{"formula": "KNbSe₃", "sg": "R3m, no. 160", "xc": "GGA-PBEsol", "lowest zone-center optical phonon frequency (negative if imaginary) [1/cm]": 32.32}
{"formula": "ZrSiC₂", "sg": "R3m, no. 160", "case": "+4.5% biaxial strain in the (0001) plane, other dimensions held", "xc": "PET-OMat-S (machine-learned potential)", "lowest zone-center optical phonon frequency (negative if imaginary) [1/cm]": 153.8}
{"formula": "wurtzite InN", "sg": "P63mc", "xc": "GFN1-xTB (tight binding)", "lowest zone-center optical phonon frequency (negative if imaginary) [1/cm]": 67.85}
{"formula": "Zr₃S₄Se₂", "sg": "P3̄m1, no. 164", "xc": "rVV10", "lowest zone-center optical phonon frequency (negative if imaginary) [1/cm]": 23.91}
{"formula": "anatase (titanium dioxide)", "case": "+2% biaxial strain in the (001) plane", "xc": "PET-MAD-S 1.6 (machine-learned potential)", "lowest zone-center optical phonon frequency (negative if imaginary) [1/cm]": 57.86}
{"formula": "SbAl₂PAs₂", "sg": "Cm, no. 8", "xc": "GGA-PBEsol", "lowest zone-center optical phonon frequency (negative if imaginary) [1/cm]": 65.54}
{"formula": "MoWS₂Te₂", "sg": "P6̄m2, no. 187", "case": "-1.5% biaxial strain in the (0001) plane", "xc": "MACE-MPA-0+D3(BJ) (machine-learned potential)", "lowest zone-center optical phonon frequency (negative if imaginary) [1/cm]": 15.58}
{"formula": "NbNiSi", "sg": "F-43m", "xc": "LDA", "lowest zone-center optical phonon frequency (negative if imaginary) [1/cm]": 271.7}
{"formula": "Ba2TiSnO6", "sg": "Fm-3m", "case": "+1.2% biaxial strain in the (001) plane", "xc": "GGA-PBEsol", "lowest zone-center optical phonon frequency (negative if imaginary) [1/cm]": 110.5, "average high-frequency dielectric constant": 5.348, "mean long-wavelength refractive index": 2.313, "linear birefringence (e-ray index minus o-ray index)": 0.002}
{"formula": "Sb₂Te₃ (antimony telluride)", "case": "two-dimensional (2D) nanosheet, -1.6% uniaxial strain along a shortest lattice vector", "xc": "LDA", "lowest zone-center optical phonon frequency (negative if imaginary) [1/cm]": 50.52}
{"formula": "β-molybdenum disilicide", "sg": "P6₄22, no. 181", "xc": "PET-OMat-S+D3(BJ) (machine-learned potential)", "lowest zone-center optical phonon frequency (negative if imaginary) [1/cm]": 183.9}
{"formula": "ordered Cd₀.₅Hg₀.₅Te", "sg": "P4̄m2, no. 115", "case": "+2% uniaxial strain along [100], other dimensions held", "xc": "GGA-PBEsol", "lowest zone-center optical phonon frequency (negative if imaginary) [1/cm]": 25.35}
{"formula": "B2 nickel monoaluminide", "case": "-2% uniaxial strain along [111]", "xc": "GGA-PBE", "lowest zone-center optical phonon frequency (negative if imaginary) [1/cm]": 290.1}
{"formula": "ordered AlP₀.₅As₀.₅", "sg": "Pmn2₁, no. 31", "xc": "GGA-PBEsol", "lowest zone-center optical phonon frequency (negative if imaginary) [1/cm]": 86.80}
{"formula": "Li2CdSnS4", "sg": "Pmn21", "case": "+3.6% biaxial strain in the (001) plane", "xc": "r²SCAN", "lowest zone-center optical phonon frequency (negative if imaginary) [1/cm]": 44.76, "average high-frequency dielectric constant": 4.526, "mean long-wavelength refractive index": 2.127}
{"formula": "ordered Ge₀.₂Si₀.₈C", "sg": "P3m1, no. 156", "xc": "GFN1-xTB (tight binding)", "lowest zone-center optical phonon frequency (negative if imaginary) [1/cm]": 117.6}
{"formula": "ordered Mg₀.₅Hg₀.₅S", "sg": "R3m, no. 160", "xc": "GGA-PBEsol", "lowest zone-center optical phonon frequency (negative if imaginary) [1/cm]": 42.97}
{"formula": "B20 cobalt monosilicide", "sg": "P2₁3, no. 198", "case": "+2.4% biaxial strain in the (111) plane", "xc": "PET-OMat-S+D3(BJ) (machine-learned potential)", "lowest zone-center optical phonon frequency (negative if imaginary) [1/cm]": 179.4}
{"formula": "NaO4I", "sg": "I41/a", "case": "-1.2% uniaxial strain along [110]", "xc": "CHGNet 0.3.0 (machine-learned potential)", "lowest zone-center optical phonon frequency (negative if imaginary) [1/cm]": 65.32}
{"formula": "L10 NiFe", "sg": "P4/mmm", "case": "+3% uniaxial strain along [001]", "xc": "MACE-MPA-0 (machine-learned potential)", "lowest zone-center optical phonon frequency (negative if imaginary) [1/cm]": 157.5}
{"formula": "Ta3Nb3Sb2", "sg": "Pmm2", "xc": "PET-OMat-S (machine-learned potential)", "lowest zone-center optical phonon frequency (negative if imaginary) [1/cm]": 85.00}
{"formula": "ordered Sn₀.₂Si₀.₃Ge₀.₅", "sg": "Cm, no. 8", "xc": "PET-OMAD-S (machine-learned potential)", "lowest zone-center optical phonon frequency (negative if imaginary) [1/cm]": 44.41}
{"formula": "Sb₂Se₂Te", "sg": "R3̄m, no. 166", "case": "+2% biaxial strain in the (0001) plane, other dimensions held", "xc": "PBE+D3(BJ)", "lowest zone-center optical phonon frequency (negative if imaginary) [1/cm]": 54.76}
{"formula": "TiCrCN", "sg": "R3m, no. 160", "xc": "GGA-PBEsol", "remark": "not the ground state", "lowest zone-center optical phonon frequency (negative if imaginary) [1/cm]": 187.8}